DFT results

DFT (PBE) predicts that a L10 NiMn(110) slab (film thickness 12.3 Å) has a mean distance to the nearest neighbour of 2.487 Å, a distance between the film's outermost nuclei of 10.32 Å and a shortest distance between two atoms of 2.413 Å. DFT (PBEsol) predicts that a Zr4CN3(010) slab (No. 12) (film thickness 6.5 Å) has a mean distance to the nearest neighbour of 2.155 Å, a distance between the film's outermost nuclei of 4.912 Å and a shortest distance between two atoms of 2.106 Å. DFT (PBE) gives a RuIr(11-20) slab (No. 187) (film thickness 5.5 Å) a mean distance to the nearest neighbour of 2.571 Å, a distance between the film's outermost nuclei of 3.868 Å and a shortest distance between two atoms of 2.560 Å. PBE+D3(BJ) predicts that a two-dimensional crystal of TaMoSe4 (No. 12) (1L) has a mean distance to the nearest neighbour of 2.560 Å, a height between the outermost atoms of 3.355 Å, a lattice constant a of 3.367 Å and a lattice constant b of 5.838 Å. DFT (PBE) predicts that a CeFeSi(100) slab (No. 129) (film thickness 4.0 Å) has a mean distance to the nearest neighbour of 2.188 Å, a distance between the film's outermost nuclei of 2.202 Å and a shortest distance between two atoms of 2.144 Å. DFT (PBEsol) predicts that a HfZrAl6(100) slab (No. 107) (film thickness 4.0 Å) has a mean distance to the nearest neighbour of 2.729 Å, a distance between the film's outermost nuclei of 2.866 Å and a shortest distance between two atoms of 2.615 Å. DFT (PBE) predicts that a (100) slab of HfTiO4 (hafnium titanate) (No. 113) (film thickness 7.1 Å) has a mean distance to the nearest neighbour of 1.918 Å, a distance between the film's outermost nuclei of 6.780 Å and a shortest distance between two atoms of 1.808 Å. DFT (PBEsol) predicts that a β-mercury(II) sulfide(110) slab (film thickness 18.7 Å) has a mean distance to the nearest neighbour of 2.508 Å, a distance between the film's outermost nuclei of 16.97 Å and a shortest distance between two atoms of 2.470 Å. DFT (PBEsol) predicts that the (110) surface of zinc-blende InP (F-43m) (8.4 Å film) has a mean distance to the nearest neighbour of 2.520 Å, a distance between the film's outermost nuclei of 6.731 Å and a shortest distance between two atoms of 2.510 Å. r2SCAN meta-GGA predicts that the (10-10) surface of wurtzite GaSb (P63mc) (3.7 Å film) has a mean distance to the nearest neighbour of 2.620 Å, a distance between the film's outermost nuclei of 1.995 Å and a shortest distance between two atoms of 2.620 Å. DFT-LDA gives a NiPt(11-20) slab (No. 166) (film thickness 5.3 Å) a mean distance to the nearest neighbour of 2.468 Å, a distance between the film's outermost nuclei of 3.937 Å and a shortest distance between two atoms of 2.434 Å. DFT (PBEsol) gives the (100) surface of tetragonal SrTiO3 (I4/mcm) (8.2 Å film) a mean distance to the nearest neighbour of 1.992 Å, a distance between the film's outermost nuclei of 7.508 Å and a shortest distance between two atoms of 1.755 Å. r2SCAN meta-GGA predicts that a two-dimensional crystal of Y3ICl2 has a mean distance to the nearest neighbour of 2.819 Å, a height between the outermost atoms of 7.290 Å, a lattice constant a of 6.627 Å, a mean distance from Cl to its 3 nearest neighbours of 2.756 Å and a mean distance from I to its 3 nearest neighbours of 3.145 Å. DFT (PBE) gives a Fe2Co2PtNi(110) slab (No. 123) (film thickness 6.1 Å) a mean distance to the nearest neighbour of 2.430 Å, a distance between the film's outermost nuclei of 4.160 Å and a shortest distance between two atoms of 2.370 Å. DFT (PBEsol) predicts that a Hf2Zr3C2N3(010) slab (No. 71) (film thickness 6.8 Å) has a mean distance to the nearest neighbour of 2.223 Å, a distance between the film's outermost nuclei of 4.704 Å and a shortest distance between two atoms of 2.148 Å. DFT (PBE) gives a SnSi2O6(001) slab (No. 15) (film thickness 5.1 Å) a mean distance to the nearest neighbour of 1.697 Å, a distance between the film's outermost nuclei of 4.208 Å and a shortest distance between two atoms of 1.579 Å. DFT (PBEsol) gives a wurtzite mercury(II) telluride(10-10) slab (No. 186) (film thickness 8.0 Å) a mean distance to the nearest neighbour of 2.752 Å, a distance between the film's outermost nuclei of 5.784 Å and a shortest distance between two atoms of 2.712 Å. r2SCAN meta-GGA gives an InGa2P2As(010) slab (No. 8) (film thickness 4.0 Å) a mean distance to the nearest neighbour of 2.347 Å, a distance between the film's outermost nuclei of 2.700 Å and a shortest distance between two atoms of 2.282 Å. PBE+D3(BJ) gives a sheet of In3GaSe4 (Cm) (1 layer) a mean distance to the nearest neighbour of 2.589 Å, a height between the outermost atoms of 5.376 Å, a lattice constant a of 3.956 Å and a lattice constant b of 6.868 Å. DFT (PBE) predicts that a (101) slab of SrFe2As2 (strontium iron arsenide) (No. 139) (film thickness 11.3 Å) (remark: doubtful) has a mean distance to the nearest neighbour of 2.478 Å, a distance between the film's outermost nuclei of 10.23 Å and a shortest distance between two atoms of 2.253 Å. DFT (PBEsol) predicts that the (11-20) surface of CoNiGe2Si2 (R3m) (3.9 Å film) has a mean distance to the nearest neighbour of 2.309 Å, a distance between the film's outermost nuclei of 2.115 Å and a shortest distance between two atoms of 2.250 Å. DFT (PBE) gives a hafnium indium carbide MAX phase(10-10) slab (film thickness 5.8 Å) a mean distance to the nearest neighbour of 2.448 Å, a distance between the film's outermost nuclei of 7.028 Å and a shortest distance between two atoms of 2.201 Å. DFT (PBE) gives a rock-salt yttrium monobismuthide(001) slab (film thickness 12.7 Å) a mean distance to the nearest neighbour of 3.123 Å, a distance between the film's outermost nuclei of 9.838 Å and a shortest distance between two atoms of 3.070 Å. DFT (PBE) gives a Pt3NiS4(110) slab (No. 47) (film thickness 12.0 Å) a mean distance to the nearest neighbour of 2.247 Å, a distance between the film's outermost nuclei of 10.46 Å and a shortest distance between two atoms of 2.107 Å. DFT (PBE) gives the (001) surface of TaNb2 (Fmmm) (7.0 Å film) a mean distance to the nearest neighbour of 2.810 Å, a distance between the film's outermost nuclei of 4.543 Å and a shortest distance between two atoms of 2.810 Å. DFT (PBE) predicts that a (0001) slab of tistarite (dititanium trioxide) (film thickness 4.7 Å) has a mean distance to the nearest neighbour of 1.882 Å, a distance between the film's outermost nuclei of 2.763 Å and a shortest distance between two atoms of 1.845 Å. DFT (PBE) gives a MnP-type tungsten monophosphide(001) slab (film thickness 6.3 Å) a mean distance to the nearest neighbour of 2.458 Å, a distance between the film's outermost nuclei of 5.306 Å and a shortest distance between two atoms of 2.449 Å. DFT (PBE) gives a film with its surfaces parallel to the (100) planes of Cu2Sb (dicopper antimonide) (approximately 8 Å thick, with Ag on the outermost Cu sites) a mean distance to the nearest neighbour of 2.671 Å, a height between the outermost atoms of 8.033 Å and a distance from a replaced site to the nearest atom of the rest of the film of 2.767 Å. DFT (PBEsol) predicts that a BaFe2P2(101) slab (No. 139) (film thickness 10.8 Å) (remark: doubtful) has a mean distance to the nearest neighbour of 2.385 Å, a distance between the film's outermost nuclei of 9.688 Å and a shortest distance between two atoms of 2.143 Å. PBE+D3(BJ) gives a two-dimensional crystal of InS (indium(II) sulfide) (No. 194) (number of layers: 2) a mean distance to the nearest neighbour of 2.537 Å, a height between the outermost atoms of 13.30 Å and a mean spacing of the layers of 8.114 Å. r2SCAN meta-GGA gives an α-cristobalite-like carbon dioxide(100) slab (film thickness 6.0 Å) a mean distance to the nearest neighbour of 1.284 Å, a distance between the film's outermost nuclei of 5.314 Å and a shortest distance between two atoms of 1.179 Å. DFT (PBEsol) gives a (11-20) slab of CuCrS2 (copper chromium disulfide) (No. 160) (film thickness 3.5 Å) a mean distance to the nearest neighbour of 2.216 Å, a distance between the film's outermost nuclei of 2.157 Å and a shortest distance between two atoms of 2.203 Å.